Calculated properties

We ran PET-MAD-S 1.6 (machine-learned potential) on Ti4InGeN2 (space group P-6m2) and found that its average volume per atom is 13.6 Å³/atom.

We ran PET-OMat-S (machine-learned potential) on Ru3NiGa2 (space group P-3m1) and found that its shear modulus (VRH average) is 93.51 GPa, its Young's modulus (Voigt–Reuss–Hill average) is 243.7 GPa, its elastic tensor component C11 is 365.1 GPa, its elastic tensor component C12 is 140.2 GPa, its elastic tensor component C13 is 113.3 GPa and its elastic tensor component C33 is 393.7 GPa.